According to Stillinger-Weber (force field), Zn₄HgCd₃Te₈ in R3m, #160 has a Voigt–Reuss–Hill shear modulus of 19.58 GPa, a Young's modulus E in the Hill approximation of 51.75 GPa, an elastic stiffness c11 of 82.25 GPa, an elastic stiffness c12 of 37.02 GPa, an elastic stiffness c13 of 31.34 GPa and an elastic stiffness c33 of 73.19 GPa.
According to EAM (force field), PtCo₄Ti₅ in P4/mmm, #123 (remark: doubtful: it relaxed to a cell whose proportions differ from the given one's by over 8%) has a Voigt–Reuss–Hill shear modulus of 40.71 GPa, a Young's modulus E in the Hill approximation of 111.6 GPa, an elastic stiffness c11 of 186.5 GPa, an elastic stiffness c12 of 99.88 GPa, an elastic stiffness c13 of 141.2 GPa and an elastic stiffness c33 of 162.6 GPa.
At the MACE-MPA-0 (machine-learned potential) level, Ti4Co in Ibam shows a Voigt–Reuss–Hill shear modulus of 26.83 GPa, a Young's modulus E in the Hill approximation of 74.39 GPa, a ν_VRH of 0.386, a polycrystalline longitudinal sound velocity of 5.183 km/s, a shear sound speed (polycrystalline) of 2.232 km/s and an elastic Debye temperature θ_D of 301.5 K.
At the PET-OMat-S (machine-learned potential) level, CuAg3 in Pm-3m shows a Voigt–Reuss–Hill shear modulus of 25.18 GPa, a Young's modulus E in the Hill approximation of 69.44 GPa, an elastic stiffness c11 of 112.2 GPa, an elastic stiffness c12 of 86.99 GPa, an elastic stiffness c44 of 39.85 GPa and a ν_VRH of 0.379.
At the PET-MAD-S 1.6 (machine-learned potential) level, KBrCl₆ in C2/m, #12 shows a Voigt–Reuss–Hill shear modulus of 4.91 GPa, a Young's modulus E in the Hill approximation of 12.74 GPa, a ν_VRH of 0.296, a polycrystalline longitudinal sound velocity of 2.789 km/s, a shear sound speed (polycrystalline) of 1.501 km/s and an elastic Debye temperature θ_D of 157.8 K.
At the PET-OMat-S (machine-learned potential) level, Cd₂SrK₂Te₄ in C2/m, #12 shows a Voigt–Reuss–Hill shear modulus of 7.08 GPa, a Young's modulus E in the Hill approximation of 18.52 GPa, a ν_VRH of 0.308, a polycrystalline longitudinal sound velocity of 2.405 km/s, a shear sound speed (polycrystalline) of 1.268 km/s and an elastic Debye temperature θ_D of 125.8 K.
According to SG4, Ag₃AsSe₄ in P4̄3m, #215 has a Voigt–Reuss–Hill shear modulus of 9.44 GPa, a Young's modulus E in the Hill approximation of 26.84 GPa, an elastic stiffness c11 of 63.18 GPa, an elastic stiffness c12 of 53.50 GPa, an elastic stiffness c44 of 14.73 GPa and a ν_VRH of 0.421.
At the PET-OMat-S (machine-learned potential) level, MgPb₂SeTe₂ in I4/mmm, #139 shows a Voigt–Reuss–Hill shear modulus of 21.00 GPa, a Young's modulus E in the Hill approximation of 52.05 GPa, an elastic stiffness c11 of 58.49 GPa, an elastic stiffness c12 of 33.68 GPa, an elastic stiffness c13 of 8.45 GPa and an elastic stiffness c33 of 81.05 GPa.
At the PET-OMat-S (machine-learned potential) level, Al₂Sc₆O in Fm3̄m, #225 shows a Voigt–Reuss–Hill shear modulus of 48.54 GPa, a Young's modulus E in the Hill approximation of 120.4 GPa, an elastic stiffness c11 of 127.6 GPa, an elastic stiffness c12 of 52.26 GPa, an elastic stiffness c44 of 57.49 GPa and a ν_VRH of 0.241.
According to EAM (force field), Cu₇Fe in I4/mmm, #139 has a Voigt–Reuss–Hill shear modulus of 43.54 GPa, a Young's modulus E in the Hill approximation of 117.9 GPa, an elastic stiffness c11 of 161.3 GPa, an elastic stiffness c12 of 121.0 GPa, an elastic stiffness c13 of 122.5 GPa and an elastic stiffness c33 of 160.1 GPa.
According to PET-OMat-S (machine-learned potential), HfSiC₂ in P6₃mc, #186 has a Voigt–Reuss–Hill shear modulus of 56.63 GPa, a Young's modulus E in the Hill approximation of 151.9 GPa, an elastic stiffness c11 of 265.1 GPa, an elastic stiffness c12 of 104.6 GPa, an elastic stiffness c13 of 90.21 GPa and an elastic stiffness c33 of 344.8 GPa.
At the SevenNet-0 (machine-learned potential) level, RhAuO₂ in P6₃/mmc, #194 shows a Voigt–Reuss–Hill shear modulus of 28.94 GPa, a Young's modulus E in the Hill approximation of 81.84 GPa, an elastic stiffness c11 of 169.3 GPa, an elastic stiffness c12 of 122.8 GPa, an elastic stiffness c13 of 159.7 GPa and an elastic stiffness c33 of 331.0 GPa.
At the MACE-MPA-0 (machine-learned potential) level, Sn₇Cu₄Co in Cmm2, #35 shows a Voigt–Reuss–Hill shear modulus of 12.50 GPa, a Young's modulus E in the Hill approximation of 35.11 GPa, a ν_VRH of 0.404, a polycrystalline longitudinal sound velocity of 3.151 km/s, a shear sound speed (polycrystalline) of 1.263 km/s and an elastic Debye temperature θ_D of 156.4 K.
According to MACE-MPA-0 (machine-learned potential), W₃TiCN₃ in P3m1, #156 has a Voigt–Reuss–Hill shear modulus of 99.57 GPa, a Young's modulus E in the Hill approximation of 273.7 GPa, an elastic stiffness c11 of 459.8 GPa, an elastic stiffness c12 of 283.3 GPa, an elastic stiffness c13 of 319.6 GPa and an elastic stiffness c33 of 531.8 GPa.
According to DFT (PBEsol), GaRh₄Mg₃ in P4/mmm, #123 has a Voigt–Reuss–Hill shear modulus of 75.34 GPa, a Young's modulus E in the Hill approximation of 192.4 GPa, an elastic stiffness c11 of 232.4 GPa, an elastic stiffness c12 of 106.7 GPa, an elastic stiffness c13 of 102.5 GPa and an elastic stiffness c33 of 208.2 GPa.
At the PET-OMAD-S (machine-learned potential) level, RhTi in Pmma, #51 shows a Voigt–Reuss–Hill shear modulus of 34.25 GPa, a Young's modulus E in the Hill approximation of 96.85 GPa, a ν_VRH of 0.414, a polycrystalline longitudinal sound velocity of 5.178 km/s, a shear sound speed (polycrystalline) of 1.986 km/s and an elastic Debye temperature θ_D of 275.5 K. In the lab, RhTi (phase not stated) shows a Debye temperature of 383 K (calorimetric).
According to DFT-LDA, SiP in R3m has a Voigt–Reuss–Hill shear modulus of 31.52 GPa, a Young's modulus E in the Hill approximation of 76.15 GPa, an elastic stiffness c11 of 177.7 GPa, an elastic stiffness c12 of 44.49 GPa, an elastic stiffness c13 of 16.52 GPa and an elastic stiffness c33 of 28.33 GPa.
According to PET-OMat-S+D3(BJ) (machine-learned potential), AlScY₂N₄ in C2/m, #12 has a Voigt–Reuss–Hill shear modulus of 112.5 GPa, a Young's modulus E in the Hill approximation of 280.4 GPa, a ν_VRH of 0.246, a polycrystalline longitudinal sound velocity of 7.979 km/s, a shear sound speed (polycrystalline) of 4.632 km/s and an elastic Debye temperature θ_D of 666.6 K.
According to PET-OMAD-S (machine-learned potential), Hf₂YN₃ in I4/mmm, #139 has a Voigt–Reuss–Hill shear modulus of 158.1 GPa, a Young's modulus E in the Hill approximation of 385.5 GPa, an elastic stiffness c11 of 414.2 GPa, an elastic stiffness c12 of 176.7 GPa, an elastic stiffness c13 of 89.89 GPa and an elastic stiffness c33 of 519.7 GPa.
At the PET-OMAD-S (machine-learned potential) level, GaIn₂BP₄ in I4̄2m, #121 (keeping the In₂GaBAs₄ lattice) shows a Voigt–Reuss–Hill shear modulus of 36.71 GPa, a Young's modulus E in the Hill approximation of 87.25 GPa, an elastic stiffness c11 of 81.65 GPa, an elastic stiffness c12 of 26.19 GPa, an elastic stiffness c13 of 28.80 GPa and an elastic stiffness c33 of 89.77 GPa.
According to PET-OMAD-S (machine-learned potential), Al₇PAs₂Sb₄ in R3m, #160 has a Voigt–Reuss–Hill shear modulus of 29.50 GPa, a Young's modulus E in the Hill approximation of 75.64 GPa, an elastic stiffness c11 of 100.4 GPa, an elastic stiffness c12 of 37.86 GPa, an elastic stiffness c13 of 32.48 GPa and an elastic stiffness c33 of 114.3 GPa.
According to MACE-MPA-0 (machine-learned potential), GaAu₂RuSc₄ in R3̄m, #166 has a Voigt–Reuss–Hill shear modulus of 35.92 GPa, a Young's modulus E in the Hill approximation of 95.19 GPa, an elastic stiffness c11 of 142.6 GPa, an elastic stiffness c12 of 70.51 GPa, an elastic stiffness c13 of 57.59 GPa and an elastic stiffness c33 of 160.5 GPa.
According to PET-OMat-S (machine-learned potential), Sn₂V₁₂SiGe in Fm3̄, #202 has a Voigt–Reuss–Hill shear modulus of 47.21 GPa, a Young's modulus E in the Hill approximation of 128.4 GPa, an elastic stiffness c11 of 217.5 GPa, an elastic stiffness c12 of 119.8 GPa, an elastic stiffness c44 of 46.15 GPa and a ν_VRH of 0.360.
At the MACE-MPA-0 (machine-learned potential) level, CrPd6Au2 in C2/m (remark: not the ground state) shows a Voigt–Reuss–Hill shear modulus of 50.39 GPa, a Young's modulus E in the Hill approximation of 135.6 GPa, a ν_VRH of 0.345, a polycrystalline longitudinal sound velocity of 4.111 km/s, a shear sound speed (polycrystalline) of 2.001 km/s and an elastic Debye temperature θ_D of 266.2 K.
According to PET-MAD-S 1.6 (machine-learned potential), SnZnAg₂Ba in Imm2, #44 has a Voigt–Reuss–Hill shear modulus of 16.74 GPa, a Young's modulus E in the Hill approximation of 44.80 GPa, a ν_VRH of 0.338, a polycrystalline longitudinal sound velocity of 3.098 km/s, a shear sound speed (polycrystalline) of 1.532 km/s and an elastic Debye temperature θ_D of 175.1 K.
According to PET-MAD-S 1.6 (machine-learned potential), Al₃InSbAs₃ in P3m1, #156 has a Voigt–Reuss–Hill shear modulus of 32.05 GPa, a Young's modulus E in the Hill approximation of 81.76 GPa, an elastic stiffness c11 of 105.9 GPa, an elastic stiffness c12 of 42.23 GPa, an elastic stiffness c13 of 30.13 GPa and an elastic stiffness c33 of 130.0 GPa.
At the HSE06 hybrid DFT level, MnLaSi₂ in Cmcm, #63 (remark: doubtful) shows a Voigt–Reuss–Hill shear modulus of 63.78 GPa, a Young's modulus E in the Hill approximation of 153.2 GPa, a ν_VRH of 0.201, a polycrystalline longitudinal sound velocity of 5.742 km/s, a shear sound speed (polycrystalline) of 3.511 km/s and an elastic Debye temperature θ_D of 424.8 K.
At the PET-OMat-S (machine-learned potential) level, TlIn4I5 in R-3m shows a Voigt–Reuss–Hill shear modulus of 4.96 GPa, a Young's modulus E in the Hill approximation of 13.24 GPa, an elastic stiffness c11 of 19.98 GPa, an elastic stiffness c12 of 7.97 GPa, an elastic stiffness c13 of 11.97 GPa and an elastic stiffness c33 of 16.13 GPa.
According to SevenNet-0 (machine-learned potential), Sn₇S₃SeTe₃ in R3m, #160 has a Voigt–Reuss–Hill shear modulus of 12.47 GPa, a Young's modulus E in the Hill approximation of 33.22 GPa, an elastic stiffness c11 of 60.62 GPa, an elastic stiffness c12 of 23.96 GPa, an elastic stiffness c13 of 26.26 GPa and an elastic stiffness c33 of 33.88 GPa.
According to SevenNet-0+D3(BJ) (machine-learned potential), KSbBr4 in C2/m has a Voigt–Reuss–Hill shear modulus of 7.61 GPa, a Young's modulus E in the Hill approximation of 19.55 GPa and a ν_VRH of 0.284.
At the PET-OMat-S (machine-learned potential) level, Co₄Sc₅Ge in P4/mmm, #123 shows a Voigt–Reuss–Hill shear modulus of 42.38 GPa, a Young's modulus E in the Hill approximation of 112.1 GPa, an elastic stiffness c11 of 158.4 GPa, an elastic stiffness c12 of 69.46 GPa, an elastic stiffness c13 of 89.17 GPa and an elastic stiffness c33 of 133.7 GPa.
According to PET-OMat-S (machine-learned potential), Ca2Rh in Pnma has a Voigt–Reuss–Hill shear modulus of 16.97 GPa, a Young's modulus E in the Hill approximation of 44.83 GPa, a total-energy difference E − E_Fm3̄m of -72.70 meV atom⁻¹, a ν_VRH of 0.321, a polycrystalline longitudinal sound velocity of 4.029 km/s and a shear sound speed (polycrystalline) of 2.070 km/s.